(001) ZnCu16NiGe6 surface (space group Pm, monoclinic) | r2SCAN meta-GGA (remark: on the NiCu2Ge3 side of (001), next to Cu, Ni and Zn) | DFT-r2SCAN energy of side-by-side H2 dissociation products: -0.44 eV